Simulation summary

At the r2SCAN ΔSCF on r2SCAN+rVV10 geometries level, a C atom (in C6H5S; bonded to 2 C and S, and to Ru of the surface) of reacted PhSH (split into C6H5S (on Ru) and H (on Ru)) on bare Ru(0001) (coverage 0.99 per nm²) (remark: its lab check passed, but had no case like this; other products may be lower) shows a core-level C 1s binding energy (from the Fermi level, calibrated to one measured line) of 284.67 eV. At the PBEsol ΔSCF on r2SCAN+rVV10 geometries level, a C atom (bonded to 3 F and C; one of 2 alike) of intact adsorbed hexafluoroacetylacetone (enol) on hydroxylated (-111) face of monoclinic-phase HfO₂ bearing 2.3 terminal and 2.3 bridging OH groups per square nanometer (coverage 0.76 per nm²) (remark: its lab check passed, but had no case like this; at best metastable, as a reacted form is lower; a bond of the surface opens) shows a core-level C 1s binding energy (from the vacuum level of the adsorbate-free surface, calibrated to one measured line) of 297.30 eV. According to HSE06 ΔSCF on r2SCAN+rVV10 geometries, a C atom (in C2H6N; bonded to 3 H and N; C-N 1.44 Å) of reacted Zr(NMe2)4 (split into C6H18N3Zr (on O and Zr) and C2H6N (on Zr)) on bare monoclinic ZrO2(-111) (coverage 0.75 per nm²) (remark: its lab check passed, but had no case like this; other products may be lower) has a core-level C 1s binding energy (from the vacuum level of the adsorbate-free surface, calibrated to one measured line) of 290.08 eV. According to r2SCAN ΔSCF on r2SCAN+rVV10 geometries, a C atom (in a molecule with no bond to the surface; bonded to O and 2 C; one of 2 alike) of intact adsorbed acetylacetone (enol) on α-cristobalite SiO2(101) with 4.9 single silanols per nm² (coverage 0.61 per nm²) (remark: its lab check passed, but had no case like this) has a core-level C 1s binding energy (from the vacuum level of the adsorbate-free surface, calibrated to one measured line) of 293.19 eV. According to RPBE ΔSCF on r2SCAN+rVV10 geometries, a C atom (in C8H10O2Ru; bonded to 2 H, C and Ru; one of 2 alike) of reacted tricarbonyl(2,3-dimethylbutadiene)ruthenium (split into C8H10O2Ru (on Mo and O) and CO (on Mo)) on Mo(110)-(2×1) with 0.5 ML of O in threefold hollow sites (coverage 0.89 per nm²) (remark: its lab check passed, but had no case like this; other products may be lower) has a core-level C 1s binding energy (from the Fermi level, calibrated to one measured line) of 283.89 eV. At the r2SCAN ΔSCF on r2SCAN+rVV10 geometries level, a C atom (bonded to H, 2 C and Mg; one of 5 alike) of intact adsorbed MgCp2 on hydroxylated (0001) surface of α-Al₂O₃ with a bridging OH density of 15.3 nm⁻² (coverage 0.73 per nm²) (remark: its lab check passed, but had no case like this; partly dissociated, with a bond stretched by over 18%) shows a core-level C 1s binding energy (from the vacuum level of the adsorbate-free surface, calibrated to one measured line) of 287.80 eV. According to r2SCAN ΔSCF on r2SCAN+rVV10 geometries, a C atom (bonded to H, 2 C and Ru; C-C 1.43 to 1.51 Å, C-Ru 2.22 Å; one of 2 alike) of gaseous tricarbonyl(1,3-cyclohexadiene)ruthenium (Ru(chd)(CO)3) (isolated molecule) (remark: its lab check passed, but lacked some of these elements) has a core-level C 1s binding energy (from the vacuum level, calibrated to one measured line) of 290.13 eV, a core-level C 1s binding-energy shift (relative to C bonded to 4 H in gaseous CH4) of -0.71 eV, an initial-state part of the C 1s shift (relative to C bonded to 4 H in gaseous CH4) of 1.25 eV and a final-state (screening) part of the C 1s shift (relative to C bonded to 4 H in gaseous CH4) of -1.96 eV. At the r2SCAN ΔSCF on r2SCAN+rVV10 geometries level, a C atom (bonded to H and 2 C, and to Ru of the surface; one of 4 alike) of intact adsorbed CpH on bare RuAl (110) substrate (coverage 1.00 per nm²) (remark: its lab check passed, but had no case like this) shows a core-level C 1s binding energy (from the Fermi level, calibrated to one measured line) of 283.69 eV. According to PBEsol ΔSCF on r2SCAN+rVV10 geometries, a C atom (bonded to H and 2 C, and to Ti of the surface) of intact adsorbed pyridine on pristine C54 TiSi₂(001) (coverage 0.64 per nm²) (remark: its lab check passed, but had no case like this; the thin slab distorts; the surface is metastable, as it has a lower form) has a core-level C 1s binding energy (from the Fermi level, calibrated to one measured line) of 284.08 eV. According to r2SCAN ΔSCF on r2SCAN+rVV10 geometries, a C atom (in C5H4N; bonded to H, N and C) of reacted pyridine (split into C5H4N (on Ir and O) and H (on Ir)) on Ir(111), with a quarter layer of O in fcc hollows (2×2) (coverage 0.98 per nm²) (remark: its lab check passed, but had no case like this; other products may be lower) has a core-level C 1s binding energy (from the Fermi level, calibrated to one measured line) of 284.64 eV. At the PBEsol ΔSCF on r2SCAN+rVV10 geometries level, a C atom (in C8H10O2Ru; bonded to 2 H, C and Ru; one of 2 alike) of the adsorbed product of the step Ru(dmbd)(CO)3 → Ru(dmbd)(CO)2* + CO* (dmbd = 2,3-dimethylbutadiene) on pristine tantalum (110) substrate (coverage 0.81 per nm²) (remark: its lab check passed, but had no case like this; the product may have lower forms) shows a core-level C 1s binding energy (from the Fermi level, calibrated to one measured line) of 283.75 eV. According to HSE06 ΔSCF on r2SCAN+rVV10 geometries, a C atom (in C5H5Mg; bonded to H, 2 C and Mg; one of 3 alike) of reacted MgCp2 (split into C5H5Mg (on O and Zn) and C5H5 (on In)) on bare, unpassivated amorphous InGaZnO₄ (coverage 0.86 per nm²) (remark: its lab check passed, but had no case like this; one small patch, and a learned potential made the glass; other products may be lower) has a core-level C 1s binding energy (from the vacuum level of the adsorbate-free surface, calibrated to one measured line) of 290.18 eV. At the r2SCAN ΔSCF on r2SCAN+rVV10 geometries level, a C atom (bonded to 2 O and C, and to N of the surface) of intact adsorbed tBuCOOH on bare TiN(100) (coverage 0.86 per nm²) (remark: its lab check passed, but had no case like this; at best metastable, as a reacted form is lower; the hole is probably overscreened in this small cell) shows a core-level C 1s binding energy (from the Fermi level, calibrated to one measured line) of 288.58 eV. At the RPBE ΔSCF on r2SCAN+rVV10 geometries level, a C atom (bonded to 3 H and C) of intact adsorbed EtOH on bare NiAl (110) substrate (coverage 1.08 per nm²) (remark: its lab check passed, but had no case like this; the hole is probably overscreened in this small cell) shows a core-level C 1s binding energy (from the Fermi level, calibrated to one measured line) of 285.63 eV.